## triclinic Cu2SiO5 [No. 2]
r2SCAN results
net magnetization: 0.06 μB/atom

## Mg3HfO5 [C2/m]
r2SCAN results
crystallographic density D_x: 5.52 g/cc
formation energy ΔE_cp relative to the most competing phases: 110 meV per atom
cohesive energy of the solid: 5.99 eV per atom

## cubic Cm2Zr2O7 [No. 227]
r2SCAN results
maximum local moment m_max: 6.37 μB
volume magnetization μ_0M: 0.00 T
ferromagnetic stabilization energy relative to the lowest competing magnetic order: -15 meV per magnetic atom

## tetragonal Mn13Si11N24 [No. 81]
r2SCAN results
bulk elastic modulus: 189 GPa